Simulation summary

At the HSE06 ΔSCF on r2SCAN geometries level, Ag_{Zn}–Sn_{Zn} in zincite (ZnO) (charge +1, atom: Ag with 4 O at 2.19 to 2.53 Å, part of the defect) (remark: such values missed their lab check, which had only other elements) shows an Ag 3d binding energy minus that of silver substituting for zinc in charge state -1 of 1.06 eV.